## Zr5Ge (P-62m)
GGA-PBEsol results
wavenumber of the lowest-lying optical phonon at the Brillouin zone centre (negative if imaginary): 80.60 cm⁻¹

## C₅H₅BrIN (P2₁/m)
rVV10 results
wavenumber of the lowest-lying optical phonon at the Brillouin zone centre (negative if imaginary): 21.70 cm⁻¹

## Yb₂NiPdSb₂ (ytterbium nickel palladium antimonide) (P-4m2)
GGA-PBEsol results
wavenumber of the lowest-lying optical phonon at the Brillouin zone centre (negative if imaginary): 65.93 cm⁻¹

## Zr2MnFeIr2Al2 (P-4m2)
PET-OMat-S (machine-learned potential) results
wavenumber of the lowest-lying optical phonon at the Brillouin zone centre (negative if imaginary): 104.9 cm⁻¹